DFT results

r2SCAN on r2SCAN+rVV10 geometries gives a surface Mo atom (bonded to 10 Mo, and to O of the adsorbate; 0.2 Å above the adsorbate-free surface's top heavy atom; one of 3 alike) beside intact adsorbed Hf(OEt)4 on bare Mo(110) slab (surface coverage 0.65 nm⁻²) a ground-state QTAIM charge of Mo of 0.29 e, a Q_Bader of Mo (final state, incl. core-hole charge) of -0.16 e and a max–min spread in initial-state Mo 3d5/2 chemical shifts among like atoms of 0.20 eV.